First-principles data

1. mercury iron sulfide (HgFe2S4) [I-42m]: r²SCAN net moment 0.00 μB per atom
2. barium rhodium arsenide (BaRh2As2) [P3221]: r²SCAN net moment 0.00 μB per atom
3. Li2ScPS [P-3m1]: r²SCAN net moment 0.00 μB per atom
4. Ir2SbAsTe2 [P21]: r²SCAN net moment 0.00 μB per atom
5. TaOI2 [C2/m]: GGA-PBE net moment 0.00 μB per atom
6. potassium niobium tungsten oxide (K3Nb2W2O12) [P-4m2]: GGA-PBE net moment 0.00 μB per atom
7. LaCo2Zn3 [P6/mmm]: GGA-PBE net moment 0.00 μB per atom
8. Ba4As3 [I-43d]: r2SCAN+rVV10 net moment 0.05 μB per atom
9. Cs2Al2Sb2O7 [P-3m1]: HSE net moment 0.00 μB per atom
10. lithium cobalt ruthenium oxide (Li3Co2RuO6) [C2/m]: r²SCAN net moment 0.00 μB per atom
11. sodium cobalt iron oxide (NaCoFeO3) [Cc]: r2SCAN+U net moment 0.00 μB per atom
12. lithium manganese vanadium sulfide (LiMnVS3) [R3c]: r²SCAN net moment 0.00 μB per atom
13. intermetallic V5Fe8Al3 [Pm-3m]: r²SCAN net moment 0.00 μB per atom
14. potassium cobalt sulfide (K5Co2S6) [C2/m]: r²SCAN net moment 0.00 μB per atom
15. potassium manganese scandium fluoride (KMnScF6) [P4/nmm]: r2SCAN+U (remark: the magnetic order is undecided) net moment 0.56 μB per atom
16. Li4Sn [Imma]: r²SCAN net moment 0.07 μB per atom